Simulation summary

* fcc Al, (110) surface plane, 11.4-Å-thick slab: vdW-DF-cx D(E) averaged from about 0.2 eV below to about 0.2 eV above EF 0.464 states/eV per atom